Simulation summary

formula & symmetry & system & functional & remark & result \\
\hline
amorphous Ta2O5 & - & reaction Ta-O + H2O → Ta-OH + H-O of one molecule with one Ta-O bond, at one 2.05 Å bond picked as typical, with the attacked Ta bonded to 6 O, and the leaving O to 3 Ta at angles of 108° and 124° to the bond & PBE0-D3(BJ) on r²SCAN+rVV10 geometries & a learned potential made the glass & calculated gap of the cell at Γ (before the molecule comes) 5.52 eV; calculated gap of the cell at Γ (with the molecule beside it, before it reacts) 5.44 eV \\
the aqueous cleavage of the Si-N bond of Si(NH2)2-NH in the ring Si(NH2)2NH(SiH2NH) (a cluster model of silicon nitride) by water (helped by H3PO4) & - & 3 further explicit waters, etchant at 1 mol/L, a second alternative to the lowest path found, associative path & r²SCAN-D4/SMD//B3LYP-D4 & this method missed its lab check; ωB97M-V's Si-N barriers are far below those from measured etch rates & Gibbs energy barrier at 25 °C (largest rise from the reactants or any minimum reached first) 28.9 kJ/mol \\
Ag at the Σ3 (112)[1-10] symmetric tilt grain boundary (coherent twin) in bcc Mo & - & substituting for Mo, 2.74 solute atoms per nm² & PBEsol + Landauer transport & the same calculation in r2SCAN missed its lab check on pure metals' clean boundaries; may not be converged & specific resistance added to the clean boundary's 0.136 fΩ m²; specific resistance 0.784 fΩ m²; mean electron reflection probability 49.3 %; Landauer conductance per area 0.6284 ×10¹⁵ S/m² \\
gas-phase reaction SiH3OH → SiH2OH + H & - & - & ωB97M(2)//PBE0-D3(BJ) & not checked against measurements & reaction enthalpy at 298 K 389.2 kJ/mol \\
Br atom adsorbed on bare TiN(100) & - & surface coverage 0.86 /nm² & r²SCAN+rVV10 & - & net Bader charge on the adsorbate -0.70 e; work function change on adsorption 1.05 eV; magnitude of the adsorbate's Hirshfeld spin moment 0.00 μB \\
gas-phase reaction Si(nPr)Cl3 + NH3 → SiCl3(NH2) + C3H8 & - & - & PBE0-D3(BJ) & - & magnitude of the transition state's imaginary frequency 1463 cm-1; N-H distance in the transition state (breaking bond) 1.257 Å; Si-C distance in the transition state (breaking bond) 2.238 Å; C-H distance in the transition state (forming bond) 1.422 Å; Si-N distance in the transition state (forming bond) 1.831 Å \\
zinc-blende GeSi & F-43m & Zr on Ge's site, ordered model, neutral, Zr relaxed off the site, 1e20 defects/cm³ & HSE06 (partly with r²SCAN force constants) + T-matrix and Boltzmann transport & the same calculation in r2SCAN missed its lab check; from a small supercell, whose images affect the defect strongly; the real, disordered material conducts heat much less well & lattice thermal conductivity at 200 K 59.6 W/(m K); lattice thermal conductivity at 400 K 35.6 W/(m K); lattice thermal conductivity at 600 K 27.3 W/(m K) \\
monoclinic (P21/c) HfO2 with Nb on 3.12% of the cation sites and N on 1.56% of the anion sites & - & stress-free, one quasi-random Hf31NbO63N cell & r²SCAN+rVV10 & - & mean Born effective charge of Nb 5.84 e; mean Born effective charge of Hf 5.16 e; mean Born effective charge of O -2.58 e; mean Born effective charge of N -3.13 e \\